{"compound": "orthorhombic Sc2SiO5", "space_group": "Cmc21", "method": "HSE06 hybrid DFT", "theoretical direct gap Eg,dir [eV]": 5.974, "direction-averaged hole mass mh (harmonic mean) [m_0]": 1.857, "modulus of rigidity (Hill average) [GPa]": 78.05, "polycrystalline Young's modulus (Hill) [GPa]": 196.7, "ν_VRH": 0.260, "longitudinal acoustic velocity (polycrystalline average) [km/s]": 8.197}